{"formula": "amorphous 1:1:4 indium-gallium-zinc oxide", "case": "hydroxyl's O at interstitial H (charge -1; with two electrons trapped on metals)", "xc": "r2SCAN", "remark": "such values missed their lab check; a learned potential made the glass; most sites may ionize in a larger cell; some sites aren't minima in HSE06; some sites include a lasting rearrangement of the glass; most sites are probably less stable than at charge +1", "size of the quadrupole coupling C_Q of ¹⁷O (mean over the 4 sites where it's bonded to 1 In and 2 Zn) [MHz]": 5.24, "size of the quadrupole coupling C_Q of ¹⁷O (mean over the 7 sites where it's bonded to 3 Zn) [MHz]": 4.86}
{"formula": "amorphous In-Ga-O with In:Ga = 3:1", "case": "O atom (of those within 4 Å) whose 1s level changes most at an O vacancy (charge +2)", "xc": "r2SCAN", "remark": "such values missed their lab check; a learned potential made the glass; some sites aren't minima in HSE06; some sites include a lasting rearrangement of the glass", "size of the quadrupole coupling C_Q of ¹⁷O (mean over the 6 sites where it's bonded to 3 In) [MHz]": 4.83, "size of the quadrupole coupling C_Q of ¹⁷O (mean over the 6 sites where it's bonded to 3 In and 1 Ga) [MHz]": 2.56, "size of the quadrupole coupling C_Q of ¹⁷O (mean over the 8 sites where it's bonded to 4 In) [MHz]": 2.72}
{"formula": "amorphous In-Ga-O with In:Ga = 1:1", "case": "O atom (of those within 4 Å) whose 1s level changes most at an O vacancy holding two H (charge 0)", "xc": "HSE06 on r2SCAN geometries", "remark": "such values missed their lab check; a learned potential made the glass; some sites include a lasting rearrangement of the glass", "size of the quadrupole coupling C_Q of ¹⁷O (mean over 8 sites) [MHz]": 3.93, "size of the quadrupole coupling C_Q of ¹⁷O (lowest of 8 sites) [MHz]": 1.98, "size of the quadrupole coupling C_Q of ¹⁷O (highest of 8 sites) [MHz]": 6.16, "scatter (1σ) of the size of the quadrupole coupling C_Q of ¹⁷O (over 8 sites) [MHz]": 1.29}
{"formula": "amorphous 3:1:1 indium-gallium-zinc oxide", "case": "O atom (of those within 4 Å) whose 1s level changes most at an O vacancy holding one H (charge +1)", "xc": "HSE06 on r2SCAN geometries", "remark": "such values missed their lab check; a learned potential made the glass; some sites include a lasting rearrangement of the glass", "size of the quadrupole coupling C_Q of ¹⁷O (mean over the 4 sites where it's bonded to 3 In and 1 Ga) [MHz]": 2.23}
{"formula": "amorphous Ga-Zn-O with Ga:Zn = 1:5", "case": "O atom (of those within 4 Å) whose 1s level changes most at interstitial H (charge -1)", "xc": "LAK on r2SCAN geometries", "remark": "such values missed their lab check; a learned potential made the glass; some sites include a lasting rearrangement of the glass; most sites probably have a lower form", "size of the quadrupole coupling C_Q of ¹⁷O (mean over the 9 sites where it's bonded to 4 Zn) [MHz]": 2.70}
{"formula": "amorphous Ga-Zn-O with Ga:Zn = 5:1", "case": "hydroxyl's O at interstitial H (charge -1; with two electrons trapped on metals)", "xc": "LAK on r2SCAN geometries", "remark": "such values missed their lab check; a learned potential made the glass; some sites may ionize in a larger cell; some sites aren't minima in HSE06; most sites include a lasting rearrangement of the glass", "size of the quadrupole coupling C_Q of ¹⁷O (mean over the 7 sites where it's bonded to 1 Ga and 1 Zn) [MHz]": 7.12}
{"formula": "amorphous InGaZnO₄", "case": "O atom (of those within 4 Å) whose 1s level changes most at an O vacancy (charge +2)", "xc": "r2SCAN", "remark": "such values missed their lab check; a learned potential made the glass; some sites include a lasting rearrangement of the glass", "size of the quadrupole coupling C_Q of ¹⁷O (mean over the 3 sites where it's bonded to 3 In) [MHz]": 5.61, "size of the quadrupole coupling C_Q of ¹⁷O (mean over the 7 sites where it's bonded to 1 In and 2 Ga) [MHz]": 5.34, "size of the quadrupole coupling C_Q of ¹⁷O (mean over the 8 sites where it's bonded to 1 In, 1 Ga and 1 Zn) [MHz]": 5.06}
{"formula": "amorphous In-Zn oxide (In:Zn = 1:5)", "case": "O atom (of those within 4 Å) whose 1s level changes most at an O vacancy (charge 0)", "xc": "r2SCAN", "remark": "such values missed their lab check; a learned potential made the glass; some sites may ionize in a larger cell; some sites include a lasting rearrangement of the glass", "size of the quadrupole coupling C_Q of ¹⁷O (mean over 24 sites) [MHz]": 2.42, "size of the quadrupole coupling C_Q of ¹⁷O (lowest of 24 sites) [MHz]": 0.81, "size of the quadrupole coupling C_Q of ¹⁷O (highest of 24 sites) [MHz]": 4.25, "scatter (1σ) of the size of the quadrupole coupling C_Q of ¹⁷O (over 24 sites) [MHz]": 1.05, "size of the quadrupole coupling C_Q of ¹⁷O (mean over the 9 sites where it's bonded to 1 In and 3 Zn) [MHz]": 2.23, "size of the quadrupole coupling C_Q of ¹⁷O (mean over the 8 sites where it's bonded to 4 Zn) [MHz]": 2.37}
{"formula": "amorphous 1:2:1 indium-gallium-zinc oxide", "case": "hydroxyl's O at interstitial H (charge -1; with two electrons trapped on metals)", "xc": "LAK on r2SCAN geometries", "remark": "such values missed their lab check; a learned potential made the glass; some sites may ionize in a larger cell; most sites include a lasting rearrangement of the glass; most sites are probably less stable than at charge +1", "size of the quadrupole coupling C_Q of ¹⁷O (mean over the 5 sites where it's bonded to 2 In and 1 Ga) [MHz]": 5.54}
{"formula": "amorphous In-Zn-O with In:Zn = 2:1", "case": "O atom (of those within 4 Å) whose 1s level changes most at an O vacancy (charge 0)", "xc": "HSE06 on r2SCAN geometries", "remark": "such values missed their lab check; a learned potential made the glass; some sites may ionize in a larger cell; some sites aren't minima in HSE06; some sites include a lasting rearrangement of the glass", "size of the quadrupole coupling C_Q of ¹⁷O (mean over the 5 sites where it's bonded to 4 In) [MHz]": 2.70}
{"formula": "amorphous 1:4:1 indium-gallium-zinc oxide", "case": "O atom (of those within 4 Å) whose 1s level changes most at an O vacancy holding one H (charge -1; with two electrons trapped on metals)", "xc": "LAK on r2SCAN geometries", "remark": "such values missed their lab check; a learned potential made the glass; some sites may ionize in a larger cell; some sites include a lasting rearrangement of the glass; most sites are probably less stable than at charge +1", "size of the quadrupole coupling C_Q of ¹⁷O (mean over 26 sites) [MHz]": 4.24, "size of the quadrupole coupling C_Q of ¹⁷O (lowest of 26 sites) [MHz]": 1.78, "size of the quadrupole coupling C_Q of ¹⁷O (highest of 26 sites) [MHz]": 7.12, "scatter (1σ) of the size of the quadrupole coupling C_Q of ¹⁷O (over 26 sites) [MHz]": 1.38, "size of the quadrupole coupling C_Q of ¹⁷O (mean over the 5 sites where it's bonded to 2 Ga and 1 Zn) [MHz]": 4.63, "size of the quadrupole coupling C_Q of ¹⁷O (mean over the 4 sites where it's bonded to 3 Ga) [MHz]": 5.23}
{"formula": "amorphous 1:1:2 indium-gallium-zinc oxide", "case": "hydroxyl's O at interstitial H (charge -1; with two electrons trapped on metals)", "xc": "r2SCAN", "remark": "such values missed their lab check; a learned potential made the glass; most sites may ionize in a larger cell; some sites aren't minima in HSE06; most sites include a lasting rearrangement of the glass; most sites are probably less stable than at charge +1", "size of the quadrupole coupling C_Q of ¹⁷O (mean over 33 sites) [MHz]": 5.43, "size of the quadrupole coupling C_Q of ¹⁷O (lowest of 33 sites) [MHz]": 2.83, "size of the quadrupole coupling C_Q of ¹⁷O (highest of 33 sites) [MHz]": 7.17, "scatter (1σ) of the size of the quadrupole coupling C_Q of ¹⁷O (over 33 sites) [MHz]": 1.03, "size of the quadrupole coupling C_Q of ¹⁷O (mean over the 3 sites where it's bonded to 1 Ga and 1 Zn) [MHz]": 5.79, "size of the quadrupole coupling C_Q of ¹⁷O (mean over the 3 sites where it's bonded to 2 In and 1 Ga) [MHz]": 4.85}